DFT results

* tetragonal NbWRhIr (I-4m2): DFT (r2SCAN) ρλ figure of merit along the worst transport axis 9.06 ×10⁻¹⁶ Ω m²